r2SCAN predicts that Sc2Hf6Zr (space group No. 12) has a nearest neighbours (Hf–Hf) of 3.11 Å, a nearest neighbours (Sc–Hf) of 3.14 Å and a nearest neighbours (Hf–Zr) of 3.16 Å. r2SCAN+rVV10 predicts that Ba2PtS3 (space group Immm) has a field gradient Vzz (Ba) of -4.39 ×10²¹ V/m², a field gradient's asymmetry (Ba) of 0.96, a quadrupole coupling size (Ba) of 25.0 MHz and a highest NQR line (Ba) of 14.3 MHz. r2SCAN predicts that NbVB3 (space group No. 63) has a plasma frequency of 4.77 eV, a rms Fermi velocity of 4.65 ×10⁵ m/s, a resistivity times mean free path of 10.8 ×10⁻¹⁶ Ω m², a lowest plasma frequency of 4.25 eV, a highest plasma frequency of 5.31 eV and a resistivity times mean free path along best axis of 8.88 ×10⁻¹⁶ Ω m². r2SCAN predicts that Ba8PdAg2 (space group C2/m) has a field gradient Vzz (Pd) of -3.63 ×10²¹ V/m², a field gradient's asymmetry (Pd) of 0.94, a quadrupole coupling size (Pd) of 57.9 MHz, a highest NQR line (Pd) of 15.5 MHz, a field gradient Vzz (Ag) of -3.15 ×10²¹ V/m² and a field gradient's asymmetry (Ag) of 0.04. r2SCAN+rVV10 shifted to the HSE06 gap predicts that AgIn5S8 (space group No. 111) has a calculated onset above band gap of 0.19 eV, an onset of direct absorption at 10 per μm of 3.37 eV, a direct absorption at 589 nm of 2.2 per μm and an efficiency of an ideal solar cell 0.5 μm thick by direct absorption of 21.3 %. r2SCAN gives Sr2AgMoO6 (space group No. 14) a distance to the next valence band of its spin of 0.00 eV. r2SCAN+rVV10 gives NaSrBi (space group No. 189) an electron mass (in the ab plane) of 0.10 m_e and an electron mass (along c) of 0.085 m_e. r2SCAN+rVV10 gives 121Sb Mössbauer spectroscopy of BiSb3Te6 (space group No. 166) an isomer shift against InSb (Sb) of -6.14 mm/s, a quadrupole coupling (Sb) of -0.25 mm/s, a field gradient Vzz (Sb) of 0.56 ×10²¹ V/m² and a field gradient's asymmetry (Sb) of 0.63. r2SCAN+rVV10 gives Cs3MnZr7Cl20 (space group R-3c) an elastic constant (C11) of 36.4 GPa, an elastic constant (C12) of 12.6 GPa, an elastic constant (C13) of 13.7 GPa, an elastic constant (C33) of 43.2 GPa, an elastic constant (C44) of 16.0 GPa and an elastic constant (C14) of -2.3 GPa. r2SCAN predicts that YPd2GaSi (space group No. 129) has a field gradient Vzz (Y) of 3.62 ×10²¹ V/m², a field gradient's asymmetry (Y) of 0.00, a field gradient Vzz (Ga) of -3.08 ×10²¹ V/m², a field gradient's asymmetry (Ga) of 0.00, a quadrupole coupling size (Ga) of 12.7 MHz and a highest NQR line (Ga) of 6.36 MHz. r2SCAN shifted to the HSE06 gap gives Rb2Cr4O13 (space group No. 14) a refractive index at 589 nm (along b) of 2.01, a refractive index at 589 nm (at 17° from a) of 2.01 and a refractive index at 589 nm (at 19° from c) of 2.07. r2SCAN predicts that Sr2CaUN4 (space group No. 10) has a volume of 16 Å³/atom. r2SCAN gives Cu4Zn3Al2 (space group P-3m1) a resistivity times mean free path along worst axis of 13.1 ×10⁻¹⁶ Ω m². r2SCAN predicts that SrRuTeO6 (space group No. 149) has a bulk modulus of 103 GPa. r2SCAN+rVV10 gives AlZrBr7 (space group No. 7) an energy of formation of -1.4 eV/atom. r2SCAN gives TiNi9Al2 (space group No. 123) an interband ε2 (3 eV) of 15 and an interband ε2 (5 eV) of 7.4.